Simulation summary

formula; case; functional; remark; result
bare TiO2-terminated tetragonal SrTiO3(001); "etch step *Ti + *OH + HCl(g) → *Ti-Cl + H2O(g) (HCl turning OH into H2O, with its Cl going to Ti; once the site has reacted with 1 HCl), 1.21 nm² surface cell"; r2SCAN+rVV10; "not checked against measurements; a better way to the gas may need less"; ΔE_des of the gaseous product 1.34 eV
Ru(0001)-supported Cu4 cluster; before reaction with the surface; PBEsol; the same calculation in r2SCAN+rVV10 missed its lab check; energy of the heaped or upright form less the flat-lying form 1.06 eV
Gd-doped wurtzite GaN with Gd on 4.17% of cation sites; no applied stress, one SQS realization with cell contents Ga46Gd2N48; r2SCAN+rVV10; not checked against measurements; "κ⊥ (static, perpendicular to c, fixed strain) 9.89; κ33 (static, fixed strain) 10.99"
Si(110), with one H on each top Si atom; "O atom (in Cl2HMoO2; bonded to Mo) of reacted MoO2Cl2 (turned into Cl2HMoO2 (with H from the slab, on Si)), coverage 0.80 per nm²"; r2SCAN ΔSCF on r2SCAN+rVV10 geometries; "not checked against measurements; other products may be lower; less sure, as electrons probably drifted into a level that the hole pulls down"; "O 1s binding energy shift relative to O bonded to Mo in gas-phase MoO2Cl2 -2.53 eV; final-state component ΔE_final of the O 1s shift from O bonded to Mo in MoO2Cl2 gas -2.18 eV"